Simulation summary

Formula  Case  Functional  Remark  Result
loss of one H atom from adsorbed SiH(CH3)3 to the Mo(110) surface, leaving Si(CH3)3* and H*  -  harmonic transition-state theory on RPBE//rev-vdW-DF2  the path may rise further; it probably has a faster way to split; only an estimate, as no saddle converged; the reactant is unbound in this method, so this means little  log10 of the forward rate constant in s⁻¹ (200 °C) 8.2; log10 of the forward rate constant in s⁻¹ (300 °C) 8.7; log10 of the forward rate constant in s⁻¹ (400 °C) 9.1
the reaction RuI2* → RuI* + I* on Ru(0001)  -  harmonic transition-state theory on RPBE//rev-vdW-DF2  -  log10 of the forward rate constant in s⁻¹ (200 °C) 11.5; log10 of the forward rate constant in s⁻¹ (300 °C) 11.6; log10 of the forward rate constant in s⁻¹ (400 °C) 11.7
dissociation step *SiCl(CH3)2 → *SiClCH3 + *CH3 on the (0001) facet of Co  -  harmonic transition-state theory on optB88-vdW//rev-vdW-DF2  the same calculation in rev-vdW-DF2 missed its lab check on barriers  log10 of the forward rate constant in s⁻¹ (200 °C) 5.9; log10 of the forward rate constant in s⁻¹ (300 °C) 7.0; log10 of the forward rate constant in s⁻¹ (400 °C) 7.8; log10 of the backward rate constant in s⁻¹ (300 °C, per site at unit coverages) 7.3
the reaction CCO* → C2* + O* on Rh(211)  -  harmonic transition-state theory on r2SCAN+rVV10//rev-vdW-DF2  the same calculation in rev-vdW-DF2 missed its lab check on barriers; the slab's lower magnetic state isn't used  log10 of the forward rate constant in s⁻¹ (200 °C) -7.2; log10 of the forward rate constant in s⁻¹ (300 °C) -3.8; log10 of the forward rate constant in s⁻¹ (400 °C) -1.4; log10 of the backward rate constant in s⁻¹ (300 °C, per site at unit coverages) -3.8
the reaction CH2CHCH(CH2)O* → CH2CH(O)CHCH* + H* on Ir(111)  -  harmonic transition-state theory on RPBE//rev-vdW-DF2  -  log10 of the forward rate constant in s⁻¹ (200 °C) 7.9; log10 of the forward rate constant in s⁻¹ (300 °C) 8.8; log10 of the forward rate constant in s⁻¹ (400 °C) 9.5; log10 of the backward rate constant in s⁻¹ (300 °C, per site at unit coverages) 8.5
bond scission of adsorbed CH2C(C)CH2 that gives CH2CC* and CH2* on the Al-terminated (100) surface of RuAl  -  harmonic transition-state theory on optB88-vdW//rev-vdW-DF2  the same calculation in rev-vdW-DF2 missed its lab check on barriers  log10 of the forward rate constant in s⁻¹ (200 °C) -9.3; log10 of the forward rate constant in s⁻¹ (300 °C) -5.3; log10 of the forward rate constant in s⁻¹ (400 °C) -2.4; log10 of the backward rate constant in s⁻¹ (300 °C, per site at unit coverages) 2.7
MoOI_ads → MoO_ads + I_ads on silicon-terminated tetragonal MoSi2(112)  -  harmonic transition-state theory on rev-vdW-DF2  this method missed its lab check on barriers  log10 of the forward rate constant in s⁻¹ (200 °C) 7.4; log10 of the forward rate constant in s⁻¹ (300 °C) 8.3; log10 of the forward rate constant in s⁻¹ (400 °C) 8.9; log10 of the backward rate constant in s⁻¹ (300 °C, per site at unit coverages) 10.7
SiO* dissociation to O* and Si* on γ-TiAl(110) with Al termination  -  harmonic transition-state theory on r2SCAN+rVV10//rev-vdW-DF2  the same calculation in rev-vdW-DF2 missed its lab check on barriers; the saddle has no imaginary mode on a rigid slab; the slab's lower magnetic state isn't used  log10 of the forward rate constant in s⁻¹ (200 °C) 12.4; log10 of the forward rate constant in s⁻¹ (300 °C) 12.5; log10 of the forward rate constant in s⁻¹ (400 °C) 12.5; log10 of the backward rate constant in s⁻¹ (300 °C, per site at unit coverages) 6.0; log10 of the reaction probability per collision from the gas (300 °C) 0.0
reaction Ni(dmap)* + O* → Ni(CH3N(CH2)CH2CH(CH3)O)* + OH* on Ni(111)  dmap: 1-dimethylamino-2-propoxide  harmonic transition-state theory on rev-vdW-DF2  this method missed its lab check on barriers  log10 of the forward rate constant in s⁻¹ (200 °C, per site at unit coverages) -1.1; log10 of the forward rate constant in s⁻¹ (300 °C, per site at unit coverages) 1.4; log10 of the forward rate constant in s⁻¹ (400 °C, per site at unit coverages) 3.2; log10 of the backward rate constant in s⁻¹ (300 °C, per site at unit coverages) 3.3
surface reaction AlFI3_ads → AlFI2_ads + I_ads on RhAl(110), Al/Rh termination  -  harmonic transition-state theory on optB88-vdW//rev-vdW-DF2  the same calculation in rev-vdW-DF2 missed its lab check on barriers; an adsorbate has partly split; the barrier may be too low, as DFT didn't follow the whole path  log10 of the forward rate constant in s⁻¹ (200 °C) 11.0; log10 of the forward rate constant in s⁻¹ (300 °C) 11.2; log10 of the forward rate constant in s⁻¹ (400 °C) 11.4
reaction Rh(cyclo[CCHCHCHCH])(CO)2* → Rh(CO)2* + cyclo[CCHCHCHCH]* on Si-terminated MnP-type RhSi(011) (axes b < a < c)  -  harmonic transition-state theory on r2SCAN+rVV10//rev-vdW-DF2  the same calculation in rev-vdW-DF2 missed its lab check on barriers  log10 of the forward rate constant in s⁻¹ (200 °C) 7.2; log10 of the forward rate constant in s⁻¹ (300 °C) 8.3; log10 of the forward rate constant in s⁻¹ (400 °C) 9.0; log10 of the backward rate constant in s⁻¹ (300 °C, per site at unit coverages) 4.7
loss of one O atom from adsorbed WOI to the W(110) surface, leaving WI* and O*  -  harmonic transition-state theory on r2SCAN+rVV10//rev-vdW-DF2  the same calculation in rev-vdW-DF2 missed its lab check on barriers  log10 of the forward rate constant in s⁻¹ (200 °C) 4.8; log10 of the forward rate constant in s⁻¹ (300 °C) 6.1; log10 of the forward rate constant in s⁻¹ (400 °C) 7.0